First-principles data

Na4O5W (P-1); DFT (r2SCAN); volume: 12.4 Å³ per atom
AgHg2Pd5 (I4/mmm); DFT (r2SCAN); magnetic moment: 0.00 μB per atom
BeCl12Zr6 (R-3); DFT (r2SCAN); magnetic moment: 0.00 μB per atom
CdGe7Te8 (R3m), temperature: 600, bands: hse06, carriers: holes, doping: 19; r2SCAN's bands fitted to HSE06's (with spin-orbit coupling); band gap of the bands used, in HSE06 with spin-orbit coupling: 0.60 eV
Pt2TiO6 (P-31m), temperature: 300; Boltzmann equation in PET-MAD, on a structure that the potential relaxed and DFT didn't; mean lattice thermal conductivity at 300 K by the Boltzmann equation in a learned potential: 30.42 W/(m K); lattice thermal conductivity in its best direction at 300 K by the Boltzmann equation in a learned potential: 35.17 W/(m K); lattice thermal conductivity in its worst direction at 300 K by the Boltzmann equation in a learned potential: 20.93 W/(m K); ratio of the best direction's lattice thermal conductivity to the worst's at 300 K by the Boltzmann equation in a learned potential: 1.68; mean lattice thermal conductivity with one isotope of each element at 300 K by the Boltzmann equation in a learned potential: 30.79 W/(m K); mean width of the phonons, as a share of their frequency, at 300 K by the Boltzmann equation in a learned potential: 0.90 %
AuIn3Te5 (R3); hybrid DFT (HSE06); computed band gap: 1.25 eV
AlNaTe3 (Pnma), temperature: 600, bands: hse06, carriers: electrons, doping: 19; perturbation theory (r2SCAN); electronic permittivity, as AMSET was given it: 6.3
Be2Nd2O5 (C2/c); DFT (r2SCAN) (remark: 4f moments left out); magnetic moment: 0.00 μB per atom
iridium monosilicide (P2_13); DFT (r2SCAN); bulk modulus: 271 GPa
CrB-type scandium monosilicide; anisotropic Eliashberg theory in r2SCAN; superconducting temperature by anisotropic Eliashberg theory in r2SCAN: 0.0 K
Heusler Ru2TiAl (Fm-3m), (110) surface; DFT (r2SCAN); work function: 4.59 eV
ilmenite-type calcium stannate, temperature: 300; Boltzmann equation in r2SCAN; mean lattice thermal conductivity at 300 K by the Boltzmann equation in r2SCAN: 11.82 W/(m K); lattice thermal conductivity in r2SCAN at 300 K in the worst direction: 9.10 W/(m K); ratio of the best direction's lattice thermal conductivity to the worst's at 300 K by the Boltzmann equation in r2SCAN: 1.45; mean width of the phonons, as a share of their frequency, at 300 K by the Boltzmann equation in r2SCAN: 1.50 %; share of the lattice thermal conductivity that is tunnelling between modes at 300 K by the Boltzmann equation in r2SCAN: 2.41 %; vs expt.: CaSnO3 (Pnma): thermal conductivity = 0.03 W/(cm K) (ceramic, 337.4 K, sample density 5.08 g/cm3, water absorption 0.57%, longitudinal heat flow)
Be2Ca2MgP2S2 (P-3m1); HSE06+D3; formation energy: -1.37 eV per atom
BaNa6O6Sn2 (R-3); DFT (r2SCAN); magnetic moment: 0.00 μB per atom
Cr3Ge2V3 (Ia-3d); DFT (r2SCAN); bulk modulus: 136 GPa
TbPd2PtB (P4mm); DFT (r2SCAN) (remark: 4f moments left out); magnetic moment: 0.00 μB per atom
As2Ge2Se5 (P-3m1); TASK; computed excess of the least direct gap over the band gap in TASK: 0.01 eV
Cs8KYZr3As8 (C2); an independent-particle absorption spectrum (r2SCAN, shifted to HSE06's gap); photon energy at which absorption reaches 1 per μm: 1.54 eV; long-wave birefringence by independent particles: 0.472; spread of the onset of absorption between polarisations: 0.50 eV; long-wave refractive index by independent particles: 2.48; electronic permittivity by independent particles: 6.14; limiting solar efficiency of a film 100 nm thick: 23.1 %
vanadium dioxyfluoride (Cmm2); r2SCAN+U+rVV10, harmonic; lowest optical phonon at Γ (negative if imaginary) by r2SCAN+U: 71 cm⁻¹; highest phonon at Γ without the LO shift by r2SCAN+U: 1039 cm⁻¹; lowest phonon among the waves that double the cell (negative if imaginary) by r2SCAN+U: -79 cm⁻¹; most imaginary phonon (negative, or 0 if there is none) by r2SCAN+U: -79 cm⁻¹; top of the phonon spectrum by r2SCAN+U: 1116 cm⁻¹
Be2FeSi (F-43m), (331) facet; DFT (r2SCAN) (remark: perhaps lowered by a distortion); surface energy: 1.21 J/m²
BiNaO2 (C2/c); DFT (r2SCAN); computed band gap: 1.53 eV
Ni3Rh8 (C2/m), (101) facet; DFT (r2SCAN); surface energy: 2.57 J/m²
Cd2Ni3O8 (C2/m), temperature: 600, bands: hse06, carriers: holes, doping: 19; AMSET without the carriers' screening of phonons (r2SCAN's bands fitted to HSE06's, with spin-orbit coupling); Seebeck coefficient with 10¹⁹ holes per cm³ at 600 K by AMSET: 551 μV/K; peak power factor with holes at 600 K by AMSET: 7.1 μW/(cm K²); peak power factor with holes at 600 K by AMSET along the best axis: 11.6 μW/(cm K²); ratio of the best axis's peak power factor with holes at 600 K by AMSET to the worst axis's at that doping: 6.8; peak figure of merit with holes at 600 K for an assumed lattice: 0.37
Be4SeTe4Zn (R3m); hybrid DFT (HSE06); volume: 22.5 Å³ per atom